First-principles data

Task: estimate the LAK on r2SCAN geometries result for an O atom (bonded to 2 In and 1 Zn; 3.25 Å from the defect) at interstitial H (charge -1; as a hydroxyl; nearest metals Zn at 2.4 Å, Zn at 2.4 Å, Ga at 2.5 Å, Zn at 2.6 Å and Ga at 2.8 Å) in amorphous In-Ga-Zn oxide (In:Ga:Zn = 4:2:3) (remark: such values missed their lab check; a learned potential made the glass; it may ionize in a larger cell; metals trap two of the electrons, and in HSE06 such forms are almost never as stable as charge +1).
Answer: ¹⁷O quadrupolar coupling constant C_Q 3.64 MHz

Q: What does RPBE//rev-vdW-DF2 give for Ru(CO)4* → Ru(CO)3* + CO* on Ru/Si-terminated RuSi(110) with the CsCl structure (remark: this method puts whole depositions too far uphill)?
A: The energy of reaction with all species adsorbed separately is -0.40 eV.

Task: estimate the r2SCAN-D4//PBE0-D3(BJ) result for the gas-phase reaction SbH2Ph → SbH2 + Ph (remark: not checked against measurements).
Answer: ΔH_diss(298 K) of the bond 251.5 kJ mol⁻¹

Q: What does r²SCAN give for an N vacancy near the interface of Si4O5N2 on Si(001) (1.0 Å into the amorphous Si4O5N2 from interface 2, at a site bonded to 3 Si) (remark: one site in one model; shallow levels aren't counted; the defect moves or rebonds away from this site)?
A: The equilibrium trap charge state with E_F at E_v of Si is 1 e and the q(E_F = E_C), Si is 0.00 e.